crystal & system & method & remark & effective correlation energy U (negative for negative-U behavior), charge state +1 [eV] \\
\hline
interstitial C near the SiO2/4H-SiC interfaces on both polar faces (model 3) & interface 2, 4H-SiC (000-1) (C face)/amorphous SiO2, d = 5.0 Å into the SiO2, in the +2 charge state bonded to 1 O + 1 Si, in the -2 charge state to 1 O + 2 Si & r2SCAN & one site in one model; includes a wider rearrangement of the stack; not converged with the cell's size; the same calculation in HSE06 missed its lab check & -0.27 \\